First-principles data

With ωB97M-V//r2SCAN+rVV10, we obtain for the reaction Zr(Me2amd)* + 3 F* → Zr vacancy + ZrF3(Me2amd)(g) (Me2amd = N,N'-dimethylacetamidinate) at a top Zr atom (originally bonded to 6 F; already out on the surface, 6.4 Å from its lattice site) on fluorinated monoclinic ZrO$_{2}$(-111) surface at a F coverage of 18.0 nm⁻² (in a rebuilt form of the surface, 1.33 nm² cell) (remark: not checked against measurements; includes a rearrangement of the surface; the surface has many rebuilt forms, and lower ones may exist; the surface is metastable, as it has a lower form) a desorption energy of the volatile etch product of 3.10 eV.